NbW2Re (#99); DFT-PBEsol; E_f -0.09 eV/atom
Li3GaO3 (#155); MACE-MPA-0 (machine-learned potential); E_f -1.75 eV/atom